Calculations on NbPt14Zn in P4/mmm with r²SCAN yield an electrons per atom (filled shells, Nb 4d) of 4.0, a band centre from the Fermi level (filled shells, Nb 4d) of -3.80 eV, an electrons per atom (filled shells, Pt 5d) of 9.0, a band centre from the Fermi level (filled shells, Pt 5d) of -3.43 eV, an electrons per atom (filled shells, Zn 3d) of 10 and a band centre from the Fermi level (filled shells, Zn 3d) of -7.17 eV.
Calculations on MgCu9In2 in R-3m with r²SCAN yield a volume of 14.1 Å³/atom.
With r²SCAN, we obtain for Ca2Fe2As2N in C2/m a mean Bader charge (Ca) of 1.45 e, a mean Bader charge (Fe) of 0.67 e, a mean Bader charge (As) of -1.31 e and a mean Bader charge (N) of -1.62 e.
With r2SCAN+U, we obtain for SrCa7Mn6Ti2O22 in P1 a states at the Fermi level of 0.044 per eV per atom.
With r²SCAN, we obtain for Ru2InSn in P4/mmm a volume of 16.4 Å³/atom.
With r²SCAN, we obtain for Pd2PtTe4 in C2/m a reflectance (450 nm) of 58 %, a reflectance (550 nm) of 65 %, a reflectance (633 nm) of 69 % and a reflectance (650 nm) of 70 %.
Calculations on BaAg2GeF8 in P2/m with r2SCAN shifted to the HSE06 gap yield a refractive index at 589 nm (at 26° from c) of 1.55, a refractive index at 589 nm (along b) of 1.56 and a refractive index at 589 nm (at 34° from a) of 1.57.
With r2SCAN+rVV10, we obtain for Ca6PdBi2 in P-62m a nearest neighbours (Ca–Pd) of 3.05 Å and a nearest neighbours (Ca–Bi) of 3.25 Å.